DFT results

Within PBE, InGa2Al3Sb6 (indium gallium aluminum antimonide) (space group C2) is found to have a me* of 0.03 m_e.
Within rev-vdW-DF2, ordered W0.5Mo0.5O3 (space group Pm) (remark: doubtful) is found to have a me* of 0.73 m_e.
LaYTa2O8 (lanthanum yttrium tantalum oxide) (space group C2) was studied in PBE, where its me* equals 1.14 m_e.
Within PBEsol, TiSiC2 (space group P6_3mc) is found to have a me* of 0.36 m_e.
Within PBE+D3(BJ), a sheet of ordered AlTe0.5Se0.5 (space group R3m) (3-layer) is found to have a me* of 0.43 m_e.
Sc2GaAlO6 (space group R3) was studied in PBE+rVV10L, where its me* equals 0.59 m_e.
Rb4PdPtC4 (rubidium palladium platinum carbide) (space group C2/m) was studied in LDA (remark: doubtful), where its me* equals 0.35 m_e.
Within LDA, a sheet of 2H-SnS2 (space group P-3m1) (1 layer) is found to have a me* of 0.37 m_e.